Calculated properties

[r2SCAN+rVV10] Si(001)-2×1 with all other surface sites capped by H, band of the scissor of SiH2 bonded to C and Cl (one mode per cell) at the reacting site after the step SiH2Cl2(g) → SiH2Cl* + Cl* (at the two atoms of one dimer (bare Si and bare C)), 2.4 nm² cell (remark: the product may have lower forms): harmonic wavenumber = 951 cm-1, harmonic wavenumber with D in place of H = 685 cm-1